Computed values

At the DFT-LDA level, tetragonal intermetallic Mg4Sc3Ag(110) (P4/mmm) (film thickness 7.4 Å) (remark: doubtful: it includes the strain energy of another functional's geometry) shows a surface energy σ of 1.3 J m⁻².
At the SevenNet-0 (machine-learned potential) level, nickel-site gold (next to 4 Co, 2 Fe, 2 Mn and 4 Ni) in tetragonal intermetallic MnFeCo2Ni4 (P-4m2) (1 out of 16) shows a substitution energy of 0.8 eV.
At the DFT-LDA level, a neutral As vacancy in a sheet of AsSeCl (36-atom cell) (remark: doubtful) shows a vacuum work function of 5.8 eV.
At the r2SCAN meta-GGA level, phosphorus-site selenium in hexagonal Ti4N2PSb (P-6m2) (1 out of 4) shows a cell parameter a of 3.219 Å, a lattice parameter c of 11.96 Å, an average distance from the dopant site to its 6 nearest neighbors of 2.570 Å and a per-atom volume change ΔV/V0 of 0.842 %.